First-principles data

At the HSE06-D3//r²SCAN+rVV10 level, GaEt3 adsorbed on β-Si3N4(0001) with 6.0 OH and 6.0 NH per nm² (coverage 0.67 per nm², intact) (remark: not checked against measurements; the surface is metastable, as it has a lower form) shows an adsorption energy E_ads (negative = exothermic) of -0.93 eV. At the RPBE-D3//r²SCAN+rVV10 level, atomic Br adsorbed on Si(100)-(2×1), with one Cl on each dimer atom (coverage 0.85 per nm²) (remark: not checked against measurements; a bond of the surface opens) shows an adsorption energy E_ads (negative = exothermic) of -0.67 eV and an adsorption energy referenced to half a gas-phase Br2 molecule of 0.45 eV. According to r²SCAN+rVV10//rev-vdW-DF2, Ru(dmbd)(CO)3 adsorbed on Ru(0001) precovered with 10.1 H per nm² (1.59 nm² cell, dmbd: 2,3-dimethylbutadiene) (remark: the same calculation in rev-vdW-DF2 missed its lab check on clean surfaces; the search may have missed a lower arrangement of the layer) has an E_ads (negative if bound) of -3.64 eV. At the rev-vdW-DF2//r²SCAN+rVV10 level, O2 adsorbed on amorphous SiO2 with 2.1 OSiMe3 and 2.1 OH per nm² (coverage 0.69 per nm², intact) (remark: not checked against measurements; one small patch, and a learned potential made the glass; the surface is metastable, as it has a lower form; at best metastable, as a reacted form is lower in r2SCAN+rVV10) shows an adsorption energy E_ads (negative = exothermic) of -0.16 eV. According to optB88-vdW//rev-vdW-DF2, BCl3/Mo(321) (remark: the same calculation in rev-vdW-DF2 missed its lab check; some starts fell apart, so it may be short-lived) has an E_ads (negative if bound) of -2.32 eV and an energy of formation from HCl(g), BH3(g) and H2(g) of -4.75 eV. At the ωB97M-V//r²SCAN+rVV10 level, InMe3 adsorbed on bare hexagonal La2O3(0001) (coverage 0.83 per nm², intact) (remark: not checked against measurements) shows an adsorption energy E_ads (negative = exothermic) of -1.74 eV. According to rev-vdW-DF2//r²SCAN+rVV10, AsH3 on a Ge(100)-(2×1) slab whose dimer atoms each carry one Cl (coverage 0.78 per nm², intact) (remark: not checked against measurements) has an adsorption energy E_ads (negative = exothermic) of -0.14 eV. At the r²SCAN+rVV10 level, MeCHO adsorbed on bare α-MoO3(010) (coverage 0.77 per nm², intact) (remark: at best metastable, as a reacted form is lower in r2SCAN+rVV10) shows an adsorption energy E_ads (negative = exothermic) of -0.50 eV. At the r²SCAN+rVV10 level, GaMe3 adsorbed on bare InP(110) (coverage 0.68 per nm², intact) (remark: this method missed its lab check; at best metastable, as a reacted form is lower in r2SCAN+rVV10) shows an adsorption energy E_ads (negative = exothermic) of -1.24 eV. According to rev-vdW-DF2, SiCl2* on Ni/Si-terminated NiSi(111) precovered with 3.5 Cl*/nm² (1.16 nm² cell) (remark: this method missed its lab check on clean surfaces) has an E_ads (negative if bound) of -1.85 eV and a ΔE_ads relative to the clean surface (positive = weaker adsorption) of 0.55 eV. According to r²SCAN+rVV10//rev-vdW-DF2, SiH3OC(CH3)(CHC(CH3)(O))/Ir(111) (remark: the same calculation in rev-vdW-DF2 missed its lab check; a lower, chelated state may have been missed) has an E_ads (negative if bound) of -2.02 eV and a formation energy relative to CH4(g), H2O(g), SiH4(g) and H2(g) of 3.81 eV. At the ωB97M-V//r²SCAN+rVV10 level, Zr(NMe2)4 adsorbed on fluorinated monoclinic HfO2(001), with 7.6 bridging F per nm² (coverage 0.95 per nm², intact) (remark: not checked against measurements; one of several forms of this termination; the surface is metastable, as it has a lower form) shows an adsorption energy E_ads (negative = exothermic) of -3.91 eV. According to RPBE//rev-vdW-DF2, Ti(N(CH3)2)4 adsorbed on Al-terminated γ-TiAl(110) (remark: the same calculation in rev-vdW-DF2 missed its lab check) has an E_ads (negative if bound) of 0.43 eV and a reaction energy to form it from solid titanium and gaseous CH4, NH3 and H2 of 8.16 eV. According to ωB97M-V//r²SCAN+rVV10, 2,2,6,6-tetramethyl-3,5-heptanedione (enol) adsorbed on hydroxylated α-Al2O3(0001), with 15.3 bridging OH per nm² (coverage 0.73 per nm², intact) (remark: not checked against measurements) has an adsorption energy E_ads (negative = exothermic) of -1.11 eV. According to r²SCAN+rVV10//rev-vdW-DF2, Rh(acac)(cod) adsorbed on Rh(111) precovered with 10.2 Si per nm² (1.57 nm² cell, acac: acetylacetonate, cod: 1,5-cyclooctadiene) (remark: the same calculation in rev-vdW-DF2 missed its lab check on clean surfaces; a bond is so stretched that an adsorbate may be little more than its pieces; an adsorbed state may be short-lived; the slab's lower magnetic state isn't used) has an E_ads (negative if bound) of -4.28 eV. At the r²SCAN+rVV10//rev-vdW-DF2 level, SiH3CH3 on the Si-terminated C49-TiSi2(021) surface (a < c < b) (remark: the same calculation in rev-vdW-DF2 missed its lab check) shows an E_ads (negative if bound) of -0.33 eV and an energy of formation from CH4(g), SiH4(g) and H2(g) of -0.07 eV. According to rev-vdW-DF2, atomic F adsorbed on bare Cu(111) (coverage 1.14 per nm²) (remark: the same calculation in r2SCAN+rVV10 missed its lab check) has an adsorption energy E_ads (negative = exothermic) of -4.07 eV and an adsorption energy referenced to half a gas-phase F2 molecule of -2.89 eV. According to RPBE//rev-vdW-DF2, HCl/NbSi2(10-12) (Si-terminated) (remark: the same calculation in rev-vdW-DF2 missed its lab check) has an E_ads (negative if bound) of 0.02 eV. According to r²SCAN+rVV10, H2O on pristine freestanding graphene (coverage 0.77 per nm², intact) has an adsorption energy E_ads (negative = exothermic) of -0.13 eV. At the HSE06-D3//r²SCAN+rVV10 level, pyridine adsorbed on GaN(0001), with NH2 on three in four of the top Ga atoms and NH3 on the rest (coverage 0.95 per nm², intact) (remark: not checked against measurements; the slab has an unscreened polarization field) shows an adsorption energy E_ads (negative = exothermic) of -0.52 eV. At the HSE06-D3//r²SCAN+rVV10 level, CO2 adsorbed on fluorinated monoclinic ZrO2(-111), with 18.0 F per nm² (coverage 0.75 per nm², intact) (remark: not checked against measurements; the surface is metastable, as it has a lower form) shows an adsorption energy E_ads (negative = exothermic) of -0.32 eV. At the optB88-vdW//rev-vdW-DF2 level, SiH3CH3 adsorbed on the F-precovered (14.5 nm⁻²), Si-terminated (112) surface of tetragonal MoSi2 (1.24 nm² cell) (remark: the same calculation in rev-vdW-DF2 missed its lab check on clean surfaces; the surface itself rearranges; the layer has a lower arrangement that the search missed; may include a further rebuilding of the surface) shows an E_ads (negative if bound) of -0.38 eV and a ΔE_ads relative to the clean surface (positive = weaker adsorption) of 0.00 eV. At the r²SCAN+rVV10//rev-vdW-DF2 level, CH3CH2I/Co(0001) (remark: the same calculation in rev-vdW-DF2 missed its lab check) shows an E_ads (negative if bound) of -1.20 eV and an energy of formation from CH4(g), HI(g) and H2(g) of 0.18 eV. At the rev-vdW-DF2 level, RuCp2 adsorbed on Ru/Si-terminated CsCl-type RuSi(110) (remark: this method missed its lab check) shows an E_ads (negative if bound) of -0.60 eV and a formation energy (reference species: Ru(s), CH4(g), H2(g)) of 11.37 eV.